Simulation summary

Formula & Symmetry & System & Functional & Remark & Surface energy σ [J m-2] \\
\hline
BaSi2 & C2/m & (010) surface, 4.2 Å film & r2SCAN & - & 0.58 \\
TaVMoC$_2$ & R3m, no. 160 & (11$\bar{2}$0) surface plane, 9.1 Å thick film & HISS+SOC & doubtful: it includes the strain energy of another functional's geometry & 3.26 \\
Tl$_2$TeCl$_2$Br$_4$ & C2/m, no. 12 & (001) surface plane, 12.1 Å thick film & WC & doubtful: it includes the strain energy of another functional's geometry & 0.03 \\
KBrF$_6$ & R$\bar{3}$m, no. 166 & (11$\bar{2}$0) surface plane, 3.8 Å thick film & optPBE-vdW & doubtful: it includes the strain energy of another functional's geometry & 0.20 \\
VRh3 & Pm-3m & (111) surface, 6.5 Å film & LDA & doubtful: it includes the strain energy of another functional's geometry & 2.82 \\
K$_4$CdBi$_2$ & R$\bar{3}$m, no. 166 & (11$\bar{2}$0) surface plane, 6.1 Å thick film & PBEsol & - & 0.21 \\
SrS$_3$ & Aea2, no. 41 & (010) surface plane, 8.1 Å thick film & optB88-vdW & doubtful: it includes the strain energy of another functional's geometry & 0.46 \\
MgZn$_2$Te$_3$ & Cc, no. 9 & (010) surface plane, 19.8 Å thick film & HSE06 & - & 0.31 \\
Pd$_2$Se$_3$ & R$\bar{3}$c, no. 167 & (0001) surface plane, 10.9 Å thick film & PBEsol & - & 0.23 \\
MnIr4 & I4/m & (001) surface, 3.8 Å film & r2SCAN+SOC & not the ground state & 2.71 \\
TaNi$_4$Ga & C2/m, no. 12 & (010) surface plane, 11.7 Å thick film & HSE06 & doubtful: it includes the strain energy of another functional's geometry & 2.35 \\
TiS & I4$_1$md, no. 109 & (110) surface plane, 11.3 Å thick film & PBEsol & - & 1.74 \\
MgHfN$_2$ & R$\bar{3}$m, no. 166 & (10$\bar{1}$0) surface plane, 5.5 Å thick film & HSE03 & doubtful: it includes the strain energy of another functional's geometry & 3.51 \\
Ti$_3$MoPt & Cmcm, no. 63 & (001) surface plane, 6.6 Å thick film & SevenNet-0 (machine-learned potential) & - & 1.88 \\
Hf$_2$N & P$\bar{3}$m1, no. 164 & (10$\bar{1}$0) surface plane, 11.1 Å thick film & SevenNet-0 (machine-learned potential) & - & 2.00 \\
Rb$_2$AgCoCl$_6$ & P$\bar{3}$m1, no. 164 & (10$\bar{1}$0) surface plane, 5.9 Å thick film & WC & - & 0.15 \\
YNiIn$_2$ & Cmcm, no. 63 & (001) surface plane, 10.9 Å thick film & r2SCAN & - & 1.41 \\
GaB$_4$As$_5$ & Imm2, no. 44 & (100) surface plane, 5.2 Å thick film & PBEsol & - & 1.24 \\
La$_3$V$_2$N$_6$ & I4/mmm, no. 139 & (101) surface plane, 7.6 Å thick film & r2SCAN+SOC & doubtful: it includes the strain energy of another functional's geometry & 1.30 \\
RuRh$_3$ & P6$_3$/mmc, no. 194 & (0001) surface plane, 6.5 Å thick film & HSE06 & doubtful: it includes the strain energy of another functional's geometry & 2.43 \\
Cd$_6$S$_2$Se$_3$Te & P31m, no. 157 & (10$\bar{1}$0) surface plane, 12.9 Å thick film & Stillinger-Weber (force field) & - & 0.81 \\
HfZr$_2$CN$_2$ & I4/mmm, no. 139 & (110) surface plane, 6.9 Å thick film & r2SCAN & - & 1.66 \\
TiNi$_4$Al$_5$ & P4/mmm, no. 123 & (110) surface plane, 8.0 Å thick film & HSE06 & doubtful: it includes the strain energy of another functional's geometry & 1.80 \\
La5Pt2 & C2/c & (001) surface, 10.8 Å film & WC & doubtful: it includes the strain energy of another functional's geometry & 1.13 \\
Mg$_4$GaSn$_5$ & P4/mmm, no. 123 & (110) surface plane, 9.4 Å thick film & HSE06 & doubtful: it includes the strain energy of another functional's geometry & 0.44 \\
SrPdCuAsSb & P4/nmm, no. 129 & (100) surface plane, 9.0 Å thick film & r2SCAN & - & 0.68 \\
MnRh$_5$In$_4$ & P4/mmm, no. 123 & (110) surface plane, 4.5 Å thick film & HSE06 & doubtful: it includes the strain energy of another functional's geometry & 1.48 \\
YScCS & P63mc & (11-20) surface, 3.5 Å film & r2SCAN & - & 1.21 \\
MnFe3 & I4/mmm & (100) surface, 6.9 Å film & r2SCAN & doubtful: it includes the strain energy of another functional's geometry & 1.60 \\
AlB2-type HfB$_2$ & P6/mmm, no. 191 & (10$\bar{1}$1) surface plane, 6.4 Å thick film & r2SCAN+SOC & doubtful: it includes the strain energy of another functional's geometry & 3.04 \\
Rb$_2$NaIrBr$_6$ & P$\bar{3}$m1, no. 164 & (10$\bar{1}$0) surface plane, 12.7 Å thick film & PET-OMAD-S+D3(BJ) (machine-learned potential) & - & 0.24 \\
Y$_3$AgZn$_2$ & P4/mmm, no. 123 & (101) surface plane, 13.4 Å thick film & MS-B86bl & doubtful: it includes the strain energy of another functional's geometry & 1.32 \\